Calculated properties

orthorhombic C4GdY [Cmmm] / r²SCAN / density 5.69 g/cc / decomposition energy (negative if stable) 46 meV atom⁻¹ / DOS at the Fermi level 0.28 per eV per atom
cubic GaLiNbRh [F-43m] / r²SCAN / density 7.98 g/cc / decomposition energy (negative if stable) -73 meV atom⁻¹ / E_coh per atom 4.65 eV/atom
orthorhombic ordered Hf0.5Ti0.5O2 [Cmmm] / r²SCAN+U / density 6.99 g/cc / decomposition energy (negative if stable) 55 meV atom⁻¹ [lab value: Hf0.5Ti0.5O2 (Pbcn): density 7.21 g/cm³]
rhombohedral HgO6Ti2Zn [R3] / r²SCAN / density 6.92 g/cc / decomposition energy (negative if stable) 80 meV atom⁻¹ / E_coh per atom 5.17 eV/atom
trigonal O4Sc5 [P-3m1] / r²SCAN / density 4.27 g/cc / decomposition energy (negative if stable) 69 meV atom⁻¹ / E_coh per atom 6.29 eV/atom / DOS at the Fermi level 0.56 per eV per atom
TaVSi [Pnma] / r²SCAN / density 9.94 g/cc / decomposition energy (negative if stable) -55 meV atom⁻¹ / E_coh per atom 6.45 eV/atom / DOS at the Fermi level 0.36 per eV per atom
orthorhombic Au6O30Pd19Pt2 [Cmmm] / r²SCAN / density 8.98 g/cc / decomposition energy (negative if stable) 37 meV atom⁻¹ / E_coh per atom 3.86 eV/atom / DOS at the Fermi level 0.13 per eV per atom
tetragonal As2Fe2K [I4/mmm] / r²SCAN / density 4.62 g/cc / decomposition energy (negative if stable) -79 meV atom⁻¹ / E_coh per atom 3.58 eV/atom
monoclinic Be2MgSe3 [Cc] / r²SCAN / density 3.88 g/cc / decomposition energy (negative if stable) 51 meV atom⁻¹ / E_coh per atom 3.88 eV/atom
tetragonal Ag4AuCu3Li16Sb8 [P-4m2] / r²SCAN+rVV10 / density 5.87 g/cc / decomposition energy (negative if stable) 20 meV atom⁻¹ / E_coh per atom 2.90 eV/atom
orthorhombic FOV [Pnma] / r²SCAN+U / density 3.92 g/cc / decomposition energy (negative if stable) 32 meV atom⁻¹ [lab value: FOV (rutile, P42/mnm): density 4.46 g/cm³ (directly observed density)]
zinc-blende BeSe [F-43m] / r²SCAN+rVV10 / density 4.28 g/cc / decomposition energy (negative if stable) -943 meV atom⁻¹ / E_coh per atom 4.24 eV/atom [lab value: density 4.315 g/cm³ (sphalerite), cohesive energy 725 kJ/mol (heats of formation)]
Sc3Si2Se [Pmmn] / r²SCAN / density 3.97 g/cc / decomposition energy (negative if stable) 5 meV atom⁻¹ / E_coh per atom 5.19 eV/atom / DOS at the Fermi level 0.50 per eV per atom
trigonal Ba2N4Th3 [P-3m1] / r²SCAN / density 8.58 g/cc / decomposition energy (negative if stable) 72 meV atom⁻¹ / E_coh per atom 5.92 eV/atom / DOS at the Fermi level 0.53 per eV per atom
CaBeO2 [I-42d] / r²SCAN / density 3.33 g/cc / decomposition energy (negative if stable) 187 meV atom⁻¹ / E_coh per atom 5.80 eV/atom
cubic ordered Mg0.25Zn0.75Se [P-43m] / r²SCAN / density 4.71 g/cc / decomposition energy (negative if stable) 14 meV atom⁻¹ / E_coh per atom 3.02 eV/atom
tetragonal As2Co2Rb [I4/mmm] / r²SCAN / density 5.80 g/cc / E_coh per atom 3.54 eV/atom / DOS at the Fermi level 0.36 per eV per atom
rhombohedral GeHf2Ru4Sn [R-3m] / r²SCAN / density 12.60 g/cc / decomposition energy (negative if stable) 11 meV atom⁻¹ / E_coh per atom 6.33 eV/atom
tetragonal Ag5H4Pt2 [P4/mmm] / r²SCAN+D4 / density 11.24 g/cc / decomposition energy (negative if stable) 41 meV atom⁻¹ / DOS at the Fermi level 0.17 per eV per atom
monoclinic CMnO3 [P2/c] / r²SCAN+U / density 3.56 g/cc / decomposition energy (negative if stable) 35 meV atom⁻¹ [lab value: CMnO3 (rhodochrosite, R-3c): density 3.7 g/cm³ (at STP)]
Nb4MoSiP2 [I4/mcm] / r²SCAN / density 7.66 g/cc / decomposition energy (negative if stable) 64 meV atom⁻¹ / E_coh per atom 6.12 eV/atom / DOS at the Fermi level 0.43 per eV per atom
cubic Ba3Hg3Sb4 [I-43d] / r²SCAN / density 7.66 g/cc / decomposition energy (negative if stable) 36 meV atom⁻¹ / E_coh per atom 2.53 eV/atom
triclinic ordered Hf0.25Zr0.75O2 [P1] / r²SCAN / density 7.09 g/cc / decomposition energy (negative if stable) 18 meV atom⁻¹ / E_coh per atom 7.59 eV/atom
rhombohedral ordered Zr0.5Ti0.5Cl [R3m] / vdW-DF-cx / density 4.24 g/cc / decomposition energy (negative if stable) 51 meV atom⁻¹ / DOS at the Fermi level 0.27 per eV per atom
cubic BRh6Ti2 [Fm-3m] / r²SCAN / density 10.00 g/cc / decomposition energy (negative if stable) -62 meV atom⁻¹ / E_coh per atom 6.09 eV/atom / DOS at the Fermi level 0.56 per eV per atom
CaSi2 [P63/mmc] / HSE06+D3 / density 2.49 g/cc / decomposition energy (negative if stable) 65 meV atom⁻¹ [lab value: CaSi2 (R-3m): density 2.5 g/cm³ (298 K)]
orthorhombic OsP3Ru2Ti3 [Amm2] / r²SCAN+rVV10 / density 8.52 g/cc / decomposition energy (negative if stable) 11 meV atom⁻¹ / E_coh per atom 6.32 eV/atom / DOS at the Fermi level 0.81 per eV per atom
rhombohedral PtSbTe3 [R-3m] / r²SCAN+D4 / density 8.46 g/cc / DOS at the Fermi level 0.646 per eV per atom
Ti2VTc [Fm-3m] / r²SCAN / density 6.62 g/cc / decomposition energy (negative if stable) -1 meV atom⁻¹ / E_coh per atom 5.39 eV/atom / DOS at the Fermi level 0.63 per eV per atom
orthorhombic ordered GeSb0.5As1.5 [Pbam] / r²SCAN / density 5.13 g/cc / decomposition energy (negative if stable) -2 meV atom⁻¹ / E_coh per atom 3.21 eV/atom
InGa [P4/mmm] / r²SCAN+rVV10 / density 7.06 g/cc / decomposition energy (negative if stable) 100 meV atom⁻¹ / E_coh per atom 2.74 eV/atom / DOS at the Fermi level 0.39 per eV per atom
orthorhombic O4VW [Cmmm] / r²SCAN+U / density 7.57 g/cc / decomposition energy (negative if stable) -20 meV atom⁻¹